First-principles data

According to r2SCAN meta-GGA, a (110)-oriented surface of FeB-type zirconium monosilicide (thickness t = 8.3 Å) has a work function of 3.93 eV.
At the HSE06 hybrid DFT level, a (11-20)-oriented surface of trigonal WTiSiC3 [P3m1] (thickness t = 7.9 Å) shows a work function of 4.05 eV.
According to vdW-DF2, a (100)-oriented surface of orthorhombic barium iridium arsenide BaIrAs2 [Cmcm] (thickness t = 11.5 Å) has a work function of 3.05 eV.
At the GGA-PBEsol level, a thin (11-20)-oriented layer of palladium monotelluride (~10 Å thick) shows a work function of 4.67 eV.
At the HLE17 level, a 2D slab of titanium manganese telluride Ti2MnTe6 (remark: doubtful) shows a work function of 5.89 eV.
According to HSE06 hybrid DFT, a (11-20)-oriented surface of rhombohedral Pd-Au-In-Sn compound Pd3Au2In2Sn [R3m] (thickness t = 4.4 Å) has a work function of 4.48 eV.
At the GGA-PBEsol level, a (11-20)-oriented surface of rhombohedral strontium gold germanide SrAu6Ge [R-3m] (thickness t = 10.3 Å) shows a work function of 4.75 eV.
According to r2SCAN meta-GGA, a (100)-oriented surface of tetragonal Ga2SbS4 [I4/m] (thickness t = 14.4 Å) has a work function of 5.72 eV.
At the r2SCAN meta-GGA level, the (110) surface of NbVMo2 [Fm-3m] (8.8 Å film) shows a work function of 4.53 eV.
According to HISS, a thin (0001)-oriented layer of Mg-Ag compound MgAg3 (about 7 Å thick, with cadmium in place of the outermost silver) (remark: doubtful) has a work function of 4.19 eV.
According to HISS, a (110)-oriented surface of tetragonal Mo-Cu compound MoCu [P4/mmm] (thickness t = 9.1 Å) has a work function of 3.98 eV.
According to BEEF-vdW, a (110)-oriented surface of cubic Ca-Pd-Au compound Ca2PdAu [Fm-3m] (thickness t = 5.0 Å) has a work function of 2.80 eV.
According to r²SCAN+rVV10, a (010)-oriented surface of monoclinic Ta-Nb-Ni-Al compound TaNbNi2Al4 [Cm] (thickness t = 9.4 Å) has a work function of 4.36 eV.
At the GGA-PBEsol level, a (10-10)-oriented surface of hexagonal Zr-Cu compound ZrCu3 [P6_3/mmc] (thickness t = 9.7 Å) shows a work function of 3.80 eV.
At the GGA-PBEsol level, the (110) surface of Ti4WMn5 [P4/mmm] (8.3 Å film) shows a work function of 4.71 eV.
According to GGA-PBEsol, a (010)-oriented surface of orthorhombic Ru-Ni-Al compound Ru3NiAl6 [Amm2] (thickness t = 8.6 Å) has a work function of 4.74 eV.